According to r2SCAN+U, CoPO4 (space group I-4) has a magnetic moment of 0.00 μB per atom.